{"formula": "(100) YCo2BGe surface", "sg": "I4mm, #107", "case": "d_slab = 7.4 Å", "xc": "optB88-vdW", "work function [eV]": 3.53}
{"formula": "AgSn", "sg": "I4/m", "case": "(110) surface, 7.5 Å film", "xc": "DFT-LDA", "work function [eV]": 4.41}